Simulation summary

formula	case	theory	remark	quadrupole coupling C_Q of ⁷¹Ga [MHz]
InGaZnO4 (amorphous, low density, 5.53 g/cm³)	Ga atom (bonded to 4 O at 1.79 to 1.87 Å), non-defective cell, melt-quench realization 3	r2SCAN with semicore states	such values missed their lab check; a learned potential made the glass	-18.4